{"compound": "macedonite (TiPbO3)", "method": "MACE-MPA-0 (machine-learned potential)", "remark": "doubtful: it relaxed to a cell whose proportions differ from the given one's by over 8%", "total energy with respect to the Pm-3m structure [meV atom⁻¹]": -47.41}